An O atom (neighbours Ga at 1.83 Å (which has 4 O), Ga at 1.85 Å (4 O), In at 2.27 Å (6 O); H at 2.21 Å; 2.22 Å from the defect) at interstitial H (charge -1; as H on metal; nearest metals Ga at 1.5 Å, Ga at 2.5 Å, Ga at 2.7 Å, In at 2.9 Å and In at 3.2 Å) in a-InGaZnO (In:Ga:Zn = 2:3:1) was studied in HSE06 on r²SCAN geometries (remark: such values missed their lab check; a learned potential made the glass; usually not the lowest form at this charge), where its nuclear quadrupole coupling constant C_Q of ¹⁷O equals 7.47 MHz and its asymmetry parameter of the nuclear quadrupole interaction equals 0.50. An O atom (bonded to 1 Ga and 3 Zn; 3.43 Å from the defect) at interstitial H (charge -1; as H on metal; nearest metals Zn at 1.7 Å, Zn at 1.7 Å, Ga at 2.6 Å, Ga at 3.0 Å and Zn at 3.4 Å) in amorphous Ga-Zn oxide (Ga:Zn = 1:1) was studied in LAK on r²SCAN geometries (remark: such values missed their lab check; a learned potential made the glass; the structure isn't a minimum in HSE06; usually not the lowest form at this charge), where its nuclear quadrupole coupling constant C_Q of ¹⁷O equals 2.96 MHz. An O atom (bonded to 2 Ga and 1 Zn; 3.90 Å from the defect) at an O vacancy (charge +2; the missing O was bonded to 2 In, 1 Ga and 1 Zn; nearest metals Ga at 2.1 Å, In at 2.3 Å, Zn at 2.6 Å, In at 3.1 Å and Zn at 3.3 Å) in a-InGaZnO (In:Ga:Zn = 1:2:1) was studied in r2SCAN (remark: such values missed their lab check; a learned potential made the glass), where its nuclear quadrupole coupling constant C_Q of ¹⁷O equals 5.81 MHz and its asymmetry parameter of the nuclear quadrupole interaction equals 0.27. Within LAK on r²SCAN geometries, an O atom (bonded to 2 Ga; to 3 Ga without the defect; 3.03 Å from the defect) at interstitial H (charge +1; as a hydroxyl; nearest metals Ga at 2.4 Å, Ga at 2.5 Å, Ga at 2.9 Å, Ga at 3.0 Å and Ga at 3.0 Å) in amorphous gallium zinc oxide with an atomic Ga:Zn ratio of 5:1 (remark: such values missed their lab check; a learned potential made the glass) is found to have a nuclear quadrupole coupling constant C_Q of ¹⁷O of 5.03 MHz. An O atom (bonded to 4 In; 2.59 Å from the defect) at an O vacancy (charge +2; the missing O was bonded to 3 In and 2 Zn; nearest metals In at 2.3 Å, Zn at 2.5 Å, In at 2.5 Å, Zn at 2.5 Å and In at 2.6 Å) in amorphous In-Ga-Zn oxide (In:Ga:Zn = 4:1:1) was studied in LAK on r²SCAN geometries (remark: such values missed their lab check; a learned potential made the glass; includes a lasting rearrangement of the glass), where its nuclear quadrupole coupling constant C_Q of ¹⁷O equals 3.58 MHz. Within r2SCAN, an O atom (bonded to 2 In and 1 Ga; 3.10 Å from the defect) at an O vacancy (charge +2; the missing O was bonded to 3 Ga; nearest metals Ga at 2.1 Å, Ga at 2.4 Å, Ga at 2.5 Å, In at 3.2 Å and Ga at 3.3 Å) in amorphous In-Ga oxide (In:Ga = 1:2) (remark: such values missed their lab check; a learned potential made the glass) is found to have a nuclear quadrupole coupling constant C_Q of ¹⁷O of 5.66 MHz and an asymmetry parameter of the nuclear quadrupole interaction of 0.05. An O atom (bonded to 3 In and 1 Ga; 2.59 Å from the defect) at an O vacancy (charge 0; the missing O was bonded to 4 In; nearest metals In at 1.6 Å, In at 2.2 Å, In at 2.2 Å, In at 2.6 Å and In at 3.6 Å) in amorphous indium gallium oxide with an atomic In:Ga ratio of 2:1 was studied in HSE06 on r²SCAN geometries (remark: such values missed their lab check; a learned potential made the glass), where its nuclear quadrupole coupling constant C_Q of ¹⁷O equals 3.02 MHz. An O atom (bonded to 1 In and 3 Zn; 2.68 Å from the defect) at interstitial H (charge +1; as a hydroxyl; nearest metals In at 2.6 Å, In at 2.6 Å, Zn at 2.7 Å, Zn at 2.7 Å and In at 3.0 Å) in a-InGaZnO (In:Ga:Zn = 5:1:6) was studied in r2SCAN (remark: such values missed their lab check; a learned potential made the glass), where its nuclear quadrupole coupling constant C_Q of ¹⁷O equals -2.21 MHz and its asymmetry parameter of the nuclear quadrupole interaction equals 0.62.